Computed values

## NbW2Mo3 intermetallic in Cmmm, #65, (1 0 0) slab, thickness t = 9.0 Å
mBEEF results
work function φ: 4.63 eV

## Rh6CuAl5 in Cmmm, (010) surface, 6.3 Å film
DFT-r2SCAN results
work function φ: 4.85 eV

## TiSnSe2Te2 in P2/m, #10, two-dimensional crystal, thickness of 2 layers
rVV10 results
work function φ: 5.42 eV

## WRh2Co intermetallic, (100) surface slab, thickness ≈ 8 Å, indexed as {0001} in the underlying hexagonal cell, Cu substituted for the outermost Co
DFT (LDA) results
work function φ: 5.23 eV

## scandium zirconium nitride (Sc2ZrN2) in R-3m, #166, (11-20) slab, thickness t = 11.2 Å
DFT-HSE06 results
work function φ: 3.06 eV

## GaAl3N3Sb, sheet
r2SCAN+D4 results
remark: doubtful
work function φ: 4.64 eV

## LaY4Al2 intermetallic, (11-20) surface slab, roughly 8 angstroms thick, using the ordered phase's crystallographic axes, outermost aluminum atoms replaced by indium
HSE12 results
work function φ: 3.45 eV

## CaRhZn intermetallic in Pnma, #62, (0 1 0) slab, thickness t = 4.4 Å
DFT-PBEsol results
work function φ: 3.25 eV

## Sc3Ag2Ga4 in C2/m, (001) surface, 7.3 Å film
DFT-r2SCAN results
work function φ: 4.23 eV

## Hf3VS4Se4 in Pm, sheet, 2 layers
BEEF-vdW results
work function φ: 6.00 eV

## ReSeTe, Sb substituting for Se (site 1 of 2) in a sheet, 1 in 12
DFT-r2SCAN results
work function φ: 4.90 eV

## Ti2PtAgAl2 intermetallic in P-6m2, #187, (11-20) slab, thickness t = 6.6 Å
optB88-vdW results
work function φ: 4.74 eV

## Ba8Pt3Pd2 intermetallic in C2/m, #12, (1 1 0) slab, thickness t = 15.3 Å
DFT-PBEsol results
remark: doubtful: the differences between the cells may be largely numerical noise or rounding
work function φ: 2.28 eV

## TaMoS2Se2, I substituting for S (next to 2 Mo and 1 Ta) in a sheet, 1 in 12
DFT-r2SCAN results
remark: doubtful
work function φ: 5.62 eV

## ScIrGa in Pnma, (001) surface, 3.7 Å film
DFT-HSE06 results
work function φ: 3.83 eV

## ZrPd2Zn2 intermetallic in P4/mbm, #127, (1 0 0) slab, thickness t = 11.0 Å
DFT-r2SCAN results
work function φ: 4.47 eV

## NbReS2Te2 in Imm2, #44, (1 1 0) slab, thickness t = 10.2 Å
DFT-r2SCAN results
work function φ: 4.74 eV

## Ti4AuC2As in P-6m2, #187, (11-20) slab, thickness t = 6.2 Å
DFT-r2SCAN results
work function φ: 3.81 eV

## Hf2Co2Au intermetallic in P4/mbm, #127, (1 0 0) slab, thickness t = 6.9 Å
DFT-HSE06 results
work function φ: 3.70 eV

## chromium nitride (Cr4N) in Fdd2, #43, (0 1 0) slab, thickness t = 6.9 Å
DFT-r2SCAN results
work function φ: 3.72 eV

## ytterbium copper antimonide (YbCuSb2) in P4/nmm, #129, (1 0 1) slab, thickness t = 11.7 Å
r2SCAN+D4 results
work function φ: 4.35 eV

## hafnium zirconium nitride (HfZr5N5) in C2/m, #12, (1 0 0) slab, thickness t = 14.5 Å
r2SCAN+SOC results
work function φ: 2.89 eV

## neodymium telluride (NdTe3) in Cmcm, #63, two-dimensional crystal, thickness of 2 layers
HSE06+D3(BJ) results
remark: doubtful: this k-mesh is coarse for a metal
work function φ: 5.19 eV

## TiVW in P4/nmm, (100) surface, 6.2 Å film
r2SCAN+SOC results
work function φ: 3.75 eV

## MgSc2Ir intermetallic in P4/mmm, #123, (1 1 0) slab, thickness t = 13.2 Å
DFT-PBEsol results
work function φ: 3.59 eV

## Ca5Pd4Ag in P4/mmm, (101) surface, 10.3 Å film
HISS results
work function φ: 3.27 eV

## cubic Ca2Sn in Fm-3m, (311) surface, 11.3 Å film
PBEsol+D3(BJ) results
work function φ: 2.56 eV

## Nb8Ni intermetallic in I4/mmm, #139, (1 0 0) slab, thickness t = 14.3 Å
HISS results
work function φ: 3.58 eV

## Co2CuAl4 intermetallic in I4/mmm, #139, (1 0 1) slab, thickness t = 11.0 Å
DFT-r2SCAN results
work function φ: 4.21 eV

## Ag3In intermetallic in I4/mmm, #139, (1 0 0) slab, thickness t = 4.2 Å
optB88-vdW results
work function φ: 4.31 eV

## MgCu5 in C2/m, (100) surface, 3.9 Å film
DFT-HSE06 results
work function φ: 4.28 eV

## Nb5WMn4 intermetallic in P4/mmm, #123, (1 0 1) slab, thickness t = 9.0 Å
DFT-PBEsol results
work function φ: 4.19 eV